Calculated properties

| Formula | Case | Functional | Remark | Barrier to jump into a neighbouring Pd vacancy [eV] |
|---|---|---|---|---|
| Si_Pd substitutional defect in amorphous Pd80Si20 | unweighted average over sites | RPBE on r²SCAN geometries | not checked against measurements; a learned potential made the glass; only 2 sites gave a value; sites were chosen for an easy hop of the host's atom | 0.37 |